Computed values

Task: estimate the MACE-MPA-0 (machine-learned potential) result for KMgCuSe2 in P2/c.
Answer: atomic volume 27.6 Å3/atom

Task: estimate the DFT-PBEsol result for LaNiZnAl in R3m.
Answer: formation enthalpy -0.41 eV/atom

Task: estimate the BEEF-vdW result for PdPtZn10 in C2/m.
Answer: DOS near EF (about ±0.4 eV) 0.260 states/eV per atom

Task: estimate the DFT-PBEsol result for Na2SrSe2 in P-3m1.
Answer: maximum phonon frequency at Γ (simulation cell) 219.4 cm-1